Simulation summary

Task: estimate the PBEsol result for monoclinic SnGe4Si7 (Cm) ((010) biaxial strain, ε = -2%).
Answer: a-axis lattice constant 14.38 angstrom, cell parameter along the b axis 3.986 angstrom, unit-cell edge length c 9.259 angstrom, ρ 3.944 g/cm^3, mean distance to the closest neighbouring atom 2.369 angstrom and minimum first-shell coordination distance d_min of Si 2.310 angstrom

Task: estimate the r²SCAN result for orthorhombic LaPdSi2 (Cmcm).
Answer: DOS near E_F (about ±0.2 eV) 0.362 states/eV per atom

Q: What does r²SCAN give for monoclinic RhAgP2O8 (C2/m) ((001) biaxial strain, ε = +1%)?
A: The V/N is 12.1 Å³/atom.

Q: What does HSE06 give for rhombohedral Ti6NO (R-3)?
A: The DOS near E_F (about ±0.2 eV) is 0.323 states/eV per atom.